Task: estimate the LAK on r2SCAN geometries result for an O atom (bonded to 2 In and 1 Ga at 1.89 to 2.23 Å) in amorphous oxide with a metal composition of In:Ga:Zn = 2:1:3 (sample 2, generated by quenching, no defect introduced) (remark: such values missed their lab check; a learned potential made the glass).
Answer: quadrupole coupling C_Q of ¹⁷O 4.53 MHz

Q: What does LAK on r2SCAN geometries give for an O atom (bonded to 2 In, 1 Ga and 1 Zn; 3.96 Å from the defect) at interstitial H (charge +1; as a hydroxyl; nearest metals Ga at 2.5 Å, Ga at 2.6 Å, In at 2.6 Å, In at 2.7 Å and In at 2.7 Å) in amorphous InGaZnO₄ quenched at 3 K/ps (remark: such values missed their lab check; a learned potential made the glass; the sign means little, as η is near 1)?
A: The quadrupole coupling C_Q of ¹⁷O is -3.10 MHz.

Task: estimate the transition-state theory on r2SCAN+rVV10 result for the reaction MoCl5 → MoCl4* + Cl* at a full inhibitor layer of aniline (bound by aniline + OH* → C6H6N* + H2O; 2.7 per nm²), less one molecule per cell, on amorphous TiO₂ with 4.1×10¹⁴ OH/cm² (lateral cell area 1.46 nm², under 10 Pa of gas) (remark: not checked against measurements; one patch of a glass that a learned potential made; the product can fall back, so it assumes a further step that takes 1 s; with estimated vibrations).
Answer: log10 of the net rate per site in s⁻¹, ignoring competing reactions (250 °C) -2.7, log10 of the net rate per site in s⁻¹, ignoring competing reactions (400 °C) -3.6 and log10 of the net rate per site in s⁻¹, ignoring competing reactions (550 °C) -5.5

Q: What does rev-vdW-DF2 on r2SCAN+rVV10 geometries give for single In atom on freestanding 1T-PtSe₂ monolayer with two Se vacancies at nearest sites on opposite faces (remark: the same calculation in r2SCAN+rVV10 missed its lab check; may not be converged)?
A: The binding energy (at its deepest site, against the free atom, positive if bound) is 2.91 eV, the energy relative to the free atom (at the transition state for passing through) is -2.01 eV, the energy relative to an adatom on the pristine sheet (at its deepest site) is -1.25 eV and the energy relative to an adatom on the pristine sheet (at the transition state for passing through) is -0.34 eV.